First-principles data

Compound  Symmetry  System  Functional  Remark  Result
P21/c monoclinic phase of ZrO2 with Lu dopants on 3.12% of cation sites and Ta co-dopants on 3.12%  -  zero stress, one Zr30LuTaO64 special quasirandom structure (SQS)  LDA  -  orientationally averaged static dielectric constant, clamped cell 19.6; ε_min^S (static, smallest principal value) 15.9; middle principal static relative permittivity at fixed strain 20.4; largest principal static ε_r at constant strain 22.4
a-In–Ga–Zn–O with cation ratio In:Ga:Zn = 10:1:1  -  O atom (neighbours In at 2.13 Å (which has 6 O), In at 2.16 Å (5 O), In at 2.16 Å (6 O), In at 2.23 Å (5 O); 2.61 Å from the defect) at interstitial H (charge -1; as H on metal; nearest metals In at 1.8 Å, In at 2.1 Å, In at 2.8 Å, In at 2.8 Å and In at 2.8 Å)  r2SCAN ΔSCF  not checked against measurements; a learned potential made the glass; usually not the lowest form at this charge; without the cell's charged background, about 0.2 eV higher per unit of positive charge  O 1s XPS binding energy shift vs. the mean over O atoms in the defect-free film 0.10 eV
HI adsorbed on the Si-terminated (112) surface of tetragonal MoSi2  -  -  r2SCAN+rVV10//rev-vdW-DF2  the same calculation in rev-vdW-DF2 missed its lab check on binding energies; some starts fell apart, so it may be short-lived  harmonic Gibbs free energy of adsorption at 10 Pa and 200 °C 0.71 eV; harmonic Gibbs free energy of adsorption at 10 Pa and 300 °C 0.91 eV; harmonic Gibbs free energy of adsorption at 10 Pa and 400 °C 1.12 eV
Au_ad on free-standing ML 2H-WTe2  -  -  r2SCAN+rVV10  such values missed their lab check  (+/0) defect level above the top of the valence band 0.00 eV; (+/0) defect level below the bottom of the conduction band 1.18 eV; ε(+1/0) − E_vac -4.88 eV; (0/-) defect level above the top of the valence band 0.99 eV; (0/-) defect level below the bottom of the conduction band 0.18 eV; ε(0/-1) − E_vac -3.88 eV
LiTaO3  R3c  LiNbO3-type crystal, [-1100] shear loading on (0001), cell otherwise free to relax  r²SCAN  past the first instability in r2SCAN  τ_true(γ = 17.5%) 13.7 GPa; τ_true(γ = 18.4%) 13.9 GPa; τ_true(γ = 19.2%) 13.9 GPa; τ_true(γ = 21%) 13.7 GPa; τ_true(γ = 24.5%) 12.9 GPa
4H-SiC  P63mc  interstitial H, 4H polytype, charge +1, no free-carrier scattering, averaged over directions  HSE06 (partly with r2SCAN force constants) + T-matrix and Boltzmann transport  the same calculation in r2SCAN missed its lab check on dopants that give free carriers; the defect's scattering is probably a little low; rough, as an atom is too loosely held to be harmonic  κ_L at 300 K with 1 × 10¹⁷ defects/cm³ 469 W/(m K); 300 K lattice thermal conductivity at a defect density of 1E18 cm-3 451 W/(m K); 300 K lattice thermal conductivity at a defect density of 1E19 cm-3 379 W/(m K); lattice thermal conductivity κ_L (300 K, 1e20 defects/cm³) 241 W/(m K); κ_L at 300 K with 1 × 10²¹ defects/cm³ 103 W/(m K)
Cl-covered Si(001)-2×1, strained by +3.0% in its plane  -  reaction H(g) + Cl* → HCl(g) (abstraction by a radical) at a surface Si atom, 2.51 nm² cell  rev-vdW-DF2//r2SCAN+rVV10  not checked against measurements  adsorption energy before reaction (negative if bound) -0.07 eV; reaction energy after desorption of the gaseous product, relative to the separated reactants -0.50 eV; reaction energy ΔE, separated reactants → adsorbed products (before desorption) -0.73 eV; desorption energy of the volatile product 0.23 eV
Ti-doped SnO2 (P42/mnm, 6.25% of Sn sites substituted, 1.7×10²¹ cm⁻³)  -  periodically doped with neutral impurities, r2SCAN cell parameters from before doping, excluding SOC  LAK on r2SCAN geometries  not checked against measurements  host-core-aligned shift of the valence band maximum (VBM) with doping 0.055 eV; spectral weight retained by the valence band edge 99 %; Ti share of the VB edge 0.0 %; doping-induced conduction band edge shift (aligned at the host cores) 0.206 eV; spectral weight P_Km(k) of the conduction band edge state 93 %; Ti-projected weight of the conduction-band edge 1.6 %
antipolar o-Hf0.5Zr0.5O2 (Pbca) with 12.5% B cation substitution compensated by 3.12% vacancies on the O sublattice  -  zero stress, one Hf14Zr14B4O62 special quasirandom structure (SQS)  r2SCAN+rVV10  not checked against measurements  calculated bandgap (counting any defect levels) 4.1 eV
zincblende GeSi  F-43m  Zr atom occupying a Ge lattice site (Zr_Ge)  HSE06  -  single stable charge state of the dopant 0.00 e
one molybdenum atom on free-standing monolayer 1H-TaS2 with oxygen in place of one sulfur of the upper face  -  adsorption from the upper side, relaxed  rev-vdW-DF2  -  net Bader charge of Mo 0.90 e; Hirshfeld spin moment of Mo 0.00 μB; M_tot 0 μB; shortest Mo–O interatomic distance 1.89 Å; shortest Mo–S interatomic distance 2.31 Å; shortest Mo–Ta interatomic distance 2.62 Å
(001) rs-MgO/rs-BeO SL  -  2 and 1 cation planes in turn, stress-free, space group Cmc21, pseudocubic axes a ≤ b  LDA  the same calculation in PBEsol on the r2SCAN+rVV10 structure missed its lab check; the rock-salt cell is probably only metastable; functionals give different forms of the rock-salt cell; functionals give different space groups  electronic dielectric constant along a 3.15; ion-clamped dielectric constant along b 3.15; ε_∞ (E ∥ c) 3.22